1. ordered Ga₂S₂Te₀.₅Se₀.₅ (Imm2, no. 44): PBEsol+D3(BJ) (remark: doubtful: it includes the strain energy of another functional's geometry) mixing energy relative to Ga₂S₂Te and Ga₂S₂Se in the I41md structure 1.865 meV per atom
2. ordered Ga₂S₂Te₀.₇₅Se₀.₂₅ (Pmm2, no. 25): PBEsol+D3(BJ) (remark: doubtful: it includes the strain energy of another functional's geometry) mixing energy relative to Ga₂S₂Te and Ga₂S₂Se in the I41md structure 2.379 meV per atom